Simulation summary

r²SCAN+rVV10 predicts that CaPt2B2C [I4/mmm, #139] has an average DOS within approximately ±0.2 eV of the Fermi level of 0.137 states/eV per atom.
r²SCAN gives BaLuO6Cl [P312, #149] an effective mass of electrons of 0.61 m0.